First-principles data

crystal  symmetry  functional  second-order elastic constant C44 [GPa]  maximum zone-centre vibrational frequency of the computational cell [cm-1]  Poisson's ratio (Hill)  longitudinal sound speed in the polycrystalline material [km/s]  polycrystalline transverse sound velocity [km/s]  θD from the mean sound velocity [K]
CaGa2SnO6  R-3  DFT (LDA)  40.91  600.6  0.274  6.316  3.524  501.3